Calculated properties

## CoIr6Al (space group P4/mmm)
DFT-r2SCAN results
shear modulus: 150 GPa
Young's modulus: 388 GPa

## tetragonal AlCo6Si (space group No. 123)
DFT-r2SCAN results
shear modulus: 105 GPa
Young's modulus: 270 GPa

## La5As4Se (space group Immm)
r2SCAN+rVV10 results
shear modulus: 44 GPa
Young's modulus: 110 GPa

## rhombohedral Au3Pt4Ni2Na (space group No. 166)
DFT-r2SCAN results
shear modulus: 52 GPa
Young's modulus: 141 GPa